Relaxed structures from a DFT study of the aqueous oxidation of the Si-Si bond of SiF3-SiH(SiH3)2 (a cluster model of silicon) by peracetic acid; 3 further explicit waters, multistep oxidation

They can include metastable forms and fragments. Learned potentials proposed many of the starting structures.

The reactants' complex (2 C, 3 F, 17 H, 6 O and 4 Si atoms, singlet), relaxed in B3LYP-D4 in a continuum of water:
32
pbc="F F F"
F 1.041 -2.494 -0.352
Si 1.587 -1.814 0.996
F 2.575 -0.634 0.542
F 2.607 -2.93 1.562
Si 0.012 -1.255 2.609
Si 0.383 0.98 3.266
Si -2.146 -1.667 1.779
O -0.155 -0.066 -0.289
O -0.577 1.243 0.085
C 0.172 2.22 -0.478
C -0.248 3.56 0.038
O 1.066 2.008 -1.271
O 0.058 -1.747 -3.782
O 2.037 -0.208 -2.714
O -1.818 -0.802 -2.101
H 0.305 -2.163 3.752
H -0.897 1.729 3.267
H 0.945 0.986 4.642
H 1.344 1.647 2.355
H -2.979 -2.235 2.871
H -2.098 -2.641 0.659
H -2.768 -0.406 1.311
H -0.847 -0.344 -0.993
H -1.202 3.513 0.578
H 0.539 3.916 0.723
H -0.313 4.26 -0.806
H 0.806 -1.181 -3.459
H -0.067 -1.501 -4.711
H 2.579 0.265 -3.363
H 1.641 0.495 -2.155
H -2.372 -1.532 -1.784
H -1.207 -1.202 -2.779

The products' complex (2 C, 3 F, 17 H, 6 O and 4 Si atoms, singlet), relaxed in B3LYP-D4 in a continuum of water:
32
pbc="F F F"
F 2.257 0.247 3.063
Si 1.881 0.721 1.494
F 2.824 2.047 1.659
F 1.465 1.328 -0.109
Si 2.615 -1.378 -0.643
Si 3.242 0.099 -2.365
Si 0.555 -2.421 -1.095
O 2.556 -0.631 0.837
O -1.774 1.064 0.162
C -1.752 1.229 -1.061
C -2.963 1.142 -1.932
O -0.63 1.479 -1.706
O 0.26 0.775 1.902
O -1.185 -0.477 3.491
O -3.22 -0.342 2.013
H 3.658 -2.434 -0.525
H 3.963 -0.655 -3.43
H 4.159 1.148 -1.844
H 2.071 0.758 -2.996
H 0.227 -3.427 -0.048
H 0.618 -3.117 -2.409
H -0.549 -1.429 -1.142
H -0.901 -1.404 3.583
H -2.97 1.966 -2.66
H -2.909 0.198 -2.498
H -3.875 1.151 -1.324
H -0.398 0.971 1.19
H -2.075 -0.462 2.933
H 0.152 1.451 -1.091
H -0.482 0.027 2.885
H -3.946 0.174 2.399
H -2.871 0.202 1.266

An intermediate (2 C, 3 F, 17 H, 6 O and 4 Si atoms, singlet), relaxed in B3LYP-D4 in a continuum of water:
32
pbc="F F F"
F -0.634 3.28 1.16
Si -0.165 1.65 1.149
F -1.262 1.269 2.304
F 1.265 2.013 1.865
Si -0.53 1.596 -1.182
Si -2.509 2.764 -1.648
Si 1.281 2.69 -2.194
O 0.311 -0.086 0.966
O 0.734 -0.706 2.218
C 0.023 -1.798 2.527
C 0.471 -2.372 3.839
O -0.871 -2.253 1.836
O 2.226 -1.081 -0.69
O -1.467 -2.397 -0.822
O 0.693 -2.484 -2.083
H -0.621 0.231 -1.764
H -3.625 2.294 -0.783
H -2.32 4.219 -1.416
H -2.915 2.569 -3.067
H 2.532 1.907 -1.993
H 1.073 2.859 -3.658
H 1.471 4.036 -1.591
H 1.589 -0.636 -0.076
H 1.35 -1.853 4.239
H 0.69 -3.441 3.696
H -0.365 -2.286 4.549
H 1.009 -3.405 -2.098
H 2.653 -0.367 -1.19
H -1.254 -2.216 0.126
H -1.986 -1.634 -1.123
H 1.382 -1.904 -1.532
H -0.228 -2.459 -1.564

The products' complex (2 C, 3 F, 17 H, 6 O and 4 Si atoms, singlet), relaxed in B3LYP-D4 in a continuum of water:
32
pbc="F F F"
F 2.927 -0.615 2.155
Si 2.351 -0.286 0.621
F 3.698 -0.914 -0.045
F 1.689 -0.15 -0.974
Si 1.589 2.673 0.17
Si -0.721 2.689 0.614
Si 2.028 2.786 -2.14
O 2.272 1.329 0.874
O -1.166 -1.583 -0.373
C -1.525 -1.068 -1.438
C -2.912 -1.178 -1.976
O -0.702 -0.355 -2.177
O 1.003 -1.28 0.978
O -2.177 -2.754 1.971
O 0.255 -2.369 3.046
H 2.222 3.845 0.832
H -1.36 3.852 -0.059
H -0.985 2.786 2.075
H -1.354 1.444 0.109
H 1.999 4.209 -2.576
H 1.017 2.045 -2.937
H 3.375 2.232 -2.443
H -2.431 -3.681 1.845
H -3.416 -0.21 -1.814
H -2.89 -1.364 -3.058
H -3.465 -1.966 -1.451
H 0.209 -1.379 0.356
H -0.684 -2.563 2.763
H 0.19 -0.274 -1.752
H -1.984 -2.415 1.07
H 0.761 -1.722 1.934
H 0.189 -1.763 3.802

An intermediate (2 C, 3 F, 17 H, 6 O and 4 Si atoms, singlet), relaxed in B3LYP-D4 in a continuum of water:
32
pbc="F F F"
F -0.755 0.035 0.723
Si -0.531 0.524 -0.936
F -0.075 2.01 -0.426
F -0.183 0.914 -2.546
Si -2.742 -0.089 -1.371
Si -2.734 -2.434 -1.465
Si -4.152 0.592 0.374
O 0.639 0.392 2.937
O 1.285 1.635 2.652
C 2.531 1.484 2.146
C 3.164 2.82 1.906
O 3.036 0.405 1.914
O 0.774 -0.607 -0.983
O 2.256 -1.001 -3.024
O 1.778 -1.842 0.944
H -3.236 0.443 -2.672
H -1.861 -2.915 -2.57
H -2.204 -2.977 -0.186
H -4.098 -2.987 -1.678
H -3.855 -0.189 1.603
H -3.968 2.035 0.684
H -5.582 0.376 0.021
H 0.098 0.251 2.115
H 2.574 3.639 2.333
H 4.177 2.809 2.334
H 3.253 2.958 0.816
H 1.349 -0.757 -1.821
H 1.14 -1.148 -0.158
H 2.88 -1.727 -2.86
H 1.746 -1.279 -3.803
H 2.177 -1.112 1.474
H 1.118 -2.256 1.523

A reactant or product on its own (3 F, 7 H, 1 O and 4 Si atoms, singlet), relaxed in B3LYP-D4 in a continuum of water:
15
pbc="F F F"
F -0.66 2.903 1.51
Si 0.682 2.067 1.381
F 1.498 2.308 2.718
F 1.518 2.729 0.207
O 0.412 0.537 1.138
Si 0.105 -0.894 0.309
Si -2.212 -1.044 -0.052
Si 1.354 -0.853 -1.681
H 0.568 -1.986 1.202
H -2.51 -2.319 -0.757
H -2.945 -1.015 1.24
H -2.663 0.095 -0.892
H 2.798 -0.669 -1.378
H 1.163 -2.132 -2.413
H 0.891 0.273 -2.533
